Calculated properties

Calculations on cubic zinc telluride (+1% biaxial (001) strain at constant perpendicular cell length) with WC yield a hole conductivity effective mass (directional harmonic mean) of 0.172 m₀. Experimentally, unstrained ZnTe (F-43m) has a hole mass of 0.6 m_e (300 K).